r2SCAN meta-GGA run on Pd2Te in P-62m finished: theoretical density = 10.20 g/cm3, energy relative to the most stable decomposition products = 126 meV atom⁻¹, cohesive energy (E_coh) = 3.71 eV/atom, DOS at E_F = 0.48 per eV per atom